Calculated properties

Task: estimate the DFT (r2SCAN) result for the (110) surface of RhPt2Pd8 in C2/m (11.2 Å film).
Answer: mean distance to the closest neighbouring atom 2.686 Å, film thickness t from the outermost nuclear positions 10.60 Å and minimum distance between any two atoms 2.638 Å

Task: estimate the DFT (r2SCAN) result for Zr2Ta2WC5(100) surface in C2/m, #12 (4.6 Å thick film).
Answer: mean distance to the closest neighbouring atom 2.059 Å, film thickness t from the outermost nuclear positions 3.426 Å and minimum distance between any two atoms 2.017 Å